First-principles data

crystal & case & functional & remark & result \\
\hline
tetragonal (P42/nmc) HfO2 with Sc on 6.25% of the cation sites and V on 6.25% of the cation sites & stress-free, one quasi-random Hf28Sc2V2O64 cell & DFT (r2SCAN) & the same calculation in r2SCAN+rVV10 missed its lab check; the tetragonal cell is distorted, and is tetragonal only on average; the cell is held, and may deform if free & mean static permittivity (at fixed strain) 62.9; lowest principal static permittivity (at fixed strain) 21.5; middle principal static permittivity (at fixed strain) 44.0; highest principal static permittivity (at fixed strain) 123.2 \\
16-formula-unit rock-salt MgO supercell with 2 Sc_Mg and 2 Li_Mg & lowest arrangement found, stress-free, space group C2/m, pseudocubic axes a ≤ b ≤ c, single domain at 0 K and fixed strain & DFT-PBEsol & the same calculation in r2SCAN+rVV10 missed its lab check; r2SCAN+rVV10 misses the rise in permittivity seen in real (Be,Mg)O films & mean static permittivity 12.6; static permittivity along a 12.1; static permittivity along b 12.9; static permittivity along c 12.9 \\